DFT results

antipolar o-Hf0.5Zr0.5O2 (100) film (Pbca, freestanding, 6 cation layers thick), indexed on a 10.0 × 5.2 × 5.1 Å cell, Hf and Zr in alternate planes, with 1 × (3 O replaced by 2 N) on each face per 27 Å² cell by r²SCAN+rVV10 (remark: not checked against measurements) -> spacing between cation layers 1 and 2 (counted from the face with the higher vacuum level) 2.294 Å, spacing between cation layers 2 and 3 (counted from the face with the higher vacuum level) 2.680 Å, spacing between cation layers 3 and 4 (counted from the face with the higher vacuum level) 2.312 Å, spacing between cation layers 4 and 5 (counted from the face with the higher vacuum level) 2.689 Å, spacing between cation layers 5 and 6 (counted from the face with the higher vacuum level) 2.112 Å